Simulation summary

r2SCAN+rVV10 gives AgLaSrSe2S in Cmcm a field gradient Vzz (La) of 2.37 ×10²¹ V/m², a field gradient's asymmetry (La) of 0.11, a quadrupole coupling size (La) of 11.8 MHz, a highest NQR line (La) of 2.53 MHz, a field gradient Vzz (Se) of 12.3 ×10²¹ V/m² and a field gradient's asymmetry (Se) of 0.10. r2SCAN+rVV10 gives ZrTeS in C2/m a field gradient Vzz (Zr) of -1.62 ×10²¹ V/m², a field gradient's asymmetry (Zr) of 0.88, a quadrupole coupling size (Zr) of 6.89 MHz, a highest NQR line (Zr) of 1.86 MHz, a field gradient Vzz (Te) of -6.14 ×10²¹ V/m² and a field gradient's asymmetry (Te) of 0.96.